DFT results

- fluorinated monoclinic ZrO2(001), with 7.5 bridging F per nm², recoil ejection of ZrF2 from the surface, kick along the outward normal to the group ZrF2 as a whole with ligands that it shared with its neighbours, which has 4 Zr-O and 2 F-Zr bonds to the surface and whose Zr lies 1.14 Å below the highest atom, 1.07 nm² cell at 0 K, one trajectory after a recoil of 13.88 eV, the departing fragment being the kicked atoms with any ligands that hung on them, less any that have broken away: r²SCAN molecular dynamics magnetic moment within the departing fragment's atomic spheres (at 134.03 fs) 0.00 μB, magnetic moment within the departing fragment's atomic spheres (at 167.03 fs) 0.00 μB, magnetic moment within the departing fragment's atomic spheres (at 203.03 fs) 0.00 μB, magnetic moment within the departing fragment's atomic spheres (at 242.03 fs) 0.00 μB